First-principles data

Task: estimate the LAK on r2SCAN geometries result for a Ga atom (bonded to 5 O; to 6 O without the defect; 3.89 Å from the defect) at an O vacancy (charge 0; the missing O was bonded to 2 In and 2 Ga; nearest metals In at 2.0 Å, In at 2.0 Å, Ga at 2.1 Å, Ga at 2.5 Å and Ga at 3.1 Å) in non-crystalline In-Ga oxide of metal composition In:Ga = 1:5 (remark: such values missed their lab check; a learned potential made the glass).
Answer: NQCC C_Q for Ga-71 11.1 MHz

Q: What does r2SCAN+rVV10//rev-vdW-DF2 give for the elementary step NiI<sub>2</sub>* → NiI* + I* at the Ni/Si-terminated (111) surface of NiSi (remark: this method puts whole depositions too far uphill)?
A: The energy of reaction with all species adsorbed separately is -0.71 eV.

Task: estimate the transition-state theory on r2SCAN+rVV10 result for the reaction AlMe2(OiPr) → AlMe(OiPr)* + Me* (AlMe2(OiPr) = isopropoxodimethylaluminium) on bare (110) face of tungsten (1.13 nm² supercell, gas pressure 10 Pa) (remark: this method missed its lab check on sticking probabilities; an unconfirmed saddle; the product can fall back, so it assumes a further step that takes 1 s; with estimated vibrations).
Answer: log10 of net reaction events per site per second at 150 °C, disregarding competing reactions 4.4, log10 of net reaction events per site per second at 250 °C, disregarding competing reactions 4.3, log10 of net reaction events per site per second at 350 °C, disregarding competing reactions 4.0 and log10 of net reaction events per site per second at 450 °C, disregarding competing reactions 3.6

Task: estimate the r2SCAN on r2SCAN+rVV10 geometries result for an O atom (bonded to C and Hf, and to Mo of the surface) of intact adsorbed Hf(OMe)4 on O-covered Mo(110) (0.50 ML, threefold sites, 2×1) (adsorbed at an areal density of 0.89/nm²).
Answer: atoms-in-molecules (AIM) charge on O in the ground state -1.21 e, Bader charge on core-ionised O, counting the hole's positive charge -0.74 e and change in adsorbate Bader electron population from the ground state to the core-hole state (overestimates electron transfer) 0.38

Q: What does ωB97X-D3(BJ) give for gaseous Fe(chd)(CO)2 (name: dicarbonyl(1,3-cyclohexadiene)iron) (remark: a ground state's spin is unsure)?
A: The vibrational zero-point energy is 3.913 eV.

Q: What does r²SCAN give for an O atom (bonded to 1 In, 1 Ga and 1 Zn; 2.85 Å from the defect) at an O vacancy holding two H (charge +2; as one H on metal and a hydroxyl; the missing O was bonded to 1 In, 1 Ga and 1 Zn; nearest metals In at 2.0 Å, Ga at 2.0 Å, Zn at 2.5 Å, Zn at 2.9 Å and Ga at 2.9 Å) in a-InGaZnO<sub>4</sub> model prepared by cooling at 3 K/ps (remark: not checked against measurements; a learned potential made the glass; without the cell's charged background, about 0.2 eV higher per unit of positive charge; with the core hole its sign may differ)?
A: The initial-state O 1s core-level binding energy shift relative to the O average in the defect-free film is 0.31 eV and the initial-state O 1s core-level shift (CLS) from the same atom's binding energy in the pristine structure is 0.00 eV.

Q: What does r²SCAN give for an O atom (bonded to 3 In; 3.39 Å from the defect) at interstitial H (charge -1; as a hydroxyl; nearest metals In at 2.2 Å, In at 2.4 Å, In at 2.5 Å, In at 3.0 Å and In at 3.4 Å) in In<sub>2</sub>O<sub>3</sub> in the amorphous phase (remark: not checked against measurements; a learned potential made the glass; it may ionize in a larger cell; metals trap two of the electrons, and in HSE06 such forms are almost never as stable as charge +1; without the cell's charged background, about 0.2 eV higher per unit of positive charge; with the core hole its sign may differ)?
A: The initial-state O 1s core-level binding energy shift relative to the O average in the defect-free film is -0.29 eV and the initial-state O 1s core-level shift (CLS) from the same atom's binding energy in the pristine structure is 0.20 eV.

Q: What does r²SCAN give for Ag on Zn's site at the coherent twin boundary on (111) in ZnTe [F-43m] (a rotation twin, charge -1) (remark: not checked against measurements)?
A: The dopant segregation energy at the site closest to the fault plane, taken from the side of the polar fault with the lower dopant energy, negative values meaning segregation is favored is -0.002 eV.

Q: What does RPBE//rev-vdW-DF2 give for the loss of CH<sub>3</sub> from Al(CH<sub>3</sub>CH(CH<sub>2</sub>)CH<sub>3</sub>)(CH<sub>3</sub>)* to give Al(CH<sub>3</sub>CH(CH<sub>2</sub>)CH<sub>3</sub>)* and CH<sub>3</sub>* on the Al-terminated (110) surface of Al<sub>3</sub>Ta (remark: no saddle, as the path falls straight to the products)?
A: The energy barrier of the proposed pathway from the adsorbed reactant is 0.15 eV.

Task: estimate the transition-state theory on RPBE//r2SCAN+rVV10 result for the ligand transfer F* + SiCl2(CH3)2 → Cl* + SiFCl(CH3)2, which hands Cl to the added Al atom (originally bonded to 5 F) on α-AlF3(01-12) with one added AlF3 unit (1.92 nm² cell) (remark: r2SCAN+rVV10 missed its lab check on barriers; the barrier may be largely the molecule's release from another site).
Answer: log10 of the pseudo-first-order rate constant in s⁻¹ per free site, from the gas at 1 Torr and 150 °C -15.8, log10 of the pseudo-first-order rate constant in s⁻¹ per free site, from the gas at 1 Torr and 250 °C -12.7 and log10 of the pseudo-first-order rate constant in s⁻¹ per free site, from the gas at 1 Torr and 350 °C -10.5

Task: estimate the CCSD(T)//ωB97X-D3(BJ) result for the gas-phase ion-pair formation e⁻ + CH2=C=CH2 → CH2C≡CH⁺ + H⁻ + e⁻ (parent molecule: allene) (remark: not checked against measurements).
Answer: thermochemical threshold at 0 K 11.79 eV

Q: What does HSE06 at r2SCAN's lattice give for a titanium–hydrogen defect pair (Ti<sub>Hf</sub>–H<sub>i</sub>) in m-HfO<sub>2</sub> (charge +1, C1 symmetry, local vibrational mode: the highest of 2, mainly a stretch of O-H)?
A: The wave number within the harmonic approximation is 3673 cm^-1.

Q: What does DFT-LDA give for Hf<sub>0.5</sub>Zr<sub>0.5</sub>O<sub>2</sub>:(Al,W) in the polar Pca2₁ phase, on 6.25% and 3.12% of cation sites respectively (fully relaxed, single Zr<sub>15</sub>Hf<sub>14</sub>Al<sub>2</sub>WO<sub>64</sub> SQS) (remark: not checked against measurements)?
A: The unit-cell parameter a is 5.196 Å, the cell parameter b is 4.963 Å and the c is 4.994 Å.

Q: What does PBE0-D3(BJ) give for the gas-phase reaction GaBr3(OH2) → GaBr3 + H2O (remark: this method missed its lab check)?
A: The bond dissociation energy at 298 K (as an enthalpy) is 69.1 kJ/mol and the reaction entropy at a temperature of 298 K and a pressure of 1 bar is 126 J/(mol K).

Task: estimate the vdW-DF2 result for Ru(EtCp)2 adsorbed on TiN(111), with a full layer of O in the places of the next N (associative (non-dissociative) adsorption at 0.68 nm⁻²) (remark: not checked against measurements; an idealized termination; a bond of the surface opens).
Answer: adsorption energy, negative when adsorption is favourable -1.50 eV

Task: estimate the HSE result for polar orthorhombic (Pca21) ZrO<sub>2</sub> with La on 6.25% of the cation sites and H on 3.12% of the anion sites (fully relaxed, single Zr<sub>30</sub>La<sub>2</sub>O<sub>62</sub>H<sub>2</sub> SQS) (remark: not checked against measurements).
Answer: one third of the trace of the optical dielectric tensor 4.67

Task: estimate the r2SCAN+rVV10 result for H⁺ bonded to N at the 180° (21-30) domain wall in wurtzite GaN (IDB* inversion domain boundary, kinks every 2½ unit cells, wall step by motion of these kinks, defect charge +1, 1 defect per 87 Å² of wall) (remark: not checked against measurements; uncorrected for its images' field, which can attract the wall).
Answer: activation energy of the single wall step that crosses the defect, taken in the easier direction 0.789 eV, ΔE‡ of the domain-wall step through the defect, harder direction 0.792 eV, ΔE<sub>barrier</sub> for the DW to pass the defect, overall, easier direction 1.759 eV and overall DW propagation barrier across the defect site (harder direction) 1.820 eV

Q: What does r2SCAN+rVV10 give for the reaction O-[C5H13O2Si]* + Hf(NMe2)4 → O-Hf(NMe2)3* + [C5H13O2Si]NMe2 (Hf(NMe2)4 = tetrakis(dimethylamido)hafnium) at a full inhibitor layer of trimethoxy(propyl)silane (bound by Si(nPr)(OMe)3 + H* → SiC5H13O2* + CH4O; 1.6 per nm²) on amorphous Ta<sub>2</sub>O<sub>5</sub> surface bearing 4.7 OH groups per nm² (1.27 nm² surface unit cell) (remark: an unconfirmed saddle; one patch of a glass that a learned potential made; the slab has a lower form)?
A: The q<sub>B</sub>(reacting O, TS) from Bader charge analysis is -1.31 e, the q<sub>B</sub>(reacting Si, TS) from Bader charge analysis is 3.13 e, the q<sub>B</sub>(reacting Hf, TS) from Bader charge analysis is 2.49 e and the q<sub>B</sub>(reacting N, TS) from Bader charge analysis is -1.49 e.

Task: estimate the GGA-PBEsol result for anatase TiO2 with 2 Sc for Ti and 1 O vacancy in 12 formula units (lowest arrangement found, stress-free, space group P1) (remark: not checked against measurements).
Answer: theoretical bandgap energy 2.8 eV

Q: What does HSE06-D3(BJ)//r2SCAN+rVV10 give for the etch step (*Si)GeHF2 + HCl(g) → *SiH + GeHClF2(g) (HCl breaking the last Ge-Si back bond) on hydrogen-terminated silicon (111) with one Si-H bond per top-layer atom (1.15 nm² supercell) (remark: its k-points omit Γ, so the gap may be too wide)?
A: The E<sub>LUMO</sub> of the reacted slab (E<sub>vac</sub> = 0, any gas product removed) is -3.42 eV.

Task: estimate the r2SCAN-D4/SMD//B3LYP-D4 result for HF + B(OH)<sub>2</sub>(NHSiH<sub>3</sub>) → SiH<sub>3</sub>(NH<sub>2</sub>) + BF(OH)<sub>2</sub> (in water) (solutes in molecular (undissociated) form, 1 M in pure water, implicit solvation only) (remark: ωB97M-V favors borates' fluorination far too much, to judge by measurements; the continuum hydrates HF too weakly).
Answer: change in Gibbs energy on reaction at 25 °C -44.7 kJ/mol

Q: What does r2SCAN+rVV10//rev-vdW-DF2 give for the dissociation of adsorbed RuCl₄ into adsorbed RuCl₃ and Cl on Ru(0001) (remark: this method puts whole depositions too far uphill; may be bound too weakly, as this method favours another spin)?
A: The energy of reaction with all species adsorbed separately is 0.03 eV.

Q: What does LDA on rescaled PBEsol geometries give for the (223) surface of CoSi2 (fluorite structure, unreconstructed, terrace ending in a whole Si-Co-Si layer, vicinal to (111), third lowest-energy edge termination in PBEsol at midway chemical potentials, whose least coordinated atom is Co with 4 neighbours, with 1 fewer Si atom per period than the crystal and its terraces would have) (remark: not checked against measurements)?
A: The WF is 4.9 eV.

Task: estimate the r2SCAN+rVV10 + SOC result for an adatom of Li on free-standing monolayer 2H-WS2 (remark: a shallow level, mostly set by the cell's size; depends on the cell's size; such values missed their lab check).
Answer: trap level E<sub>t</sub> − E<sub>v</sub> (+/0) 1.30 eV, trap depth E<sub>c</sub> − E<sub>t</sub> (+/0) 0.41 eV and absolute (+1/0) transition level (vacuum level = 0) -4.42 eV